According to r2SCAN + Landauer transport, Si at the symmetric Σ9 (221)[11̄0] tilt GB in Mo (bcc) (solute in place of Mo, solute density per area 1.12 nm⁻²) (remark: this method missed its lab check on pure metals' clean boundaries; may not be converged) has a ΔRA relative to the clean boundary of -0.051 fΩ m², an area-normalized resistance of 0.842 fΩ m², an electron reflection coefficient R (mean) of 50.2 % and a Landauer conductance per unit area of 0.5960 ×10¹⁵ S/m².